{"compound": "gas-phase ligand-exchange reaction SiF3CH2CH3 + Zn(C2H5)2 → SiF2(CH2CH3)2 + Zn(C2H5)F", "method": "transition-state theory with Eckart tunneling on PW6B95-D3(BJ)//ωB97X-D3(BJ)", "remark": "not checked against measurements", "log₁₀[k∞(100 °C)/(cm³ molec⁻¹ s⁻¹)]": -29.6, "log₁₀[k∞(200 °C)/(cm³ molec⁻¹ s⁻¹)]": -26.7, "log₁₀[k∞(300 °C)/(cm³ molec⁻¹ s⁻¹)]": -24.8, "log₁₀[k∞(400 °C)/(cm³ molec⁻¹ s⁻¹)]": -23.5}
{"compound": "gas-phase abstraction Ti(CH3CH(CH3)O)4 + CH3 → Ti(CH3CH(CH3)O)3(CH3C(CH3)O) + CH4", "method": "transition-state theory with Eckart tunneling on PBE0-D3(BJ)//ωB97X-D3(BJ)", "remark": "not checked against measurements", "log₁₀[k∞(100 °C)/(cm³ molec⁻¹ s⁻¹)]": -14.2, "log₁₀[k∞(200 °C)/(cm³ molec⁻¹ s⁻¹)]": -13.9, "log₁₀[k∞(300 °C)/(cm³ molec⁻¹ s⁻¹)]": -13.6, "log₁₀[k∞(400 °C)/(cm³ molec⁻¹ s⁻¹)]": -13.4}
{"compound": "SiF2(NH2)2 + NH3 → SiF(NH2)3 + HF (gas-phase protonolysis)", "method": "transition-state theory with Eckart tunneling on CCSD(T)//ωB97X-D3(BJ)", "remark": "the same calculation in ωB97M-V missed its lab check on rates", "log₁₀[k∞(100 °C)/(cm³ molec⁻¹ s⁻¹)]": -27.6, "log₁₀[k∞(200 °C)/(cm³ molec⁻¹ s⁻¹)]": -24.8, "log₁₀[k∞(300 °C)/(cm³ molec⁻¹ s⁻¹)]": -22.9, "log₁₀[k∞(400 °C)/(cm³ molec⁻¹ s⁻¹)]": -21.5}
{"compound": "the gas-phase silylation MoO2(acac)2 + SiHCl3 → MoO2(SiCl3)(acac) + Hacac", "system": "Hacac: acetylacetone (enol), acac: acetylacetonate", "method": "transition-state theory with Eckart tunneling on ωB97M-V//ωB97X-D3(BJ)", "remark": "not checked against measurements; a far lower saddle may exist; another path may be far faster", "log₁₀[k∞(100 °C)/(cm³ molec⁻¹ s⁻¹)]": -43.6, "log₁₀[k∞(200 °C)/(cm³ molec⁻¹ s⁻¹)]": -37.8, "log₁₀[k∞(300 °C)/(cm³ molec⁻¹ s⁻¹)]": -34.0, "log₁₀[k∞(400 °C)/(cm³ molec⁻¹ s⁻¹)]": -31.3}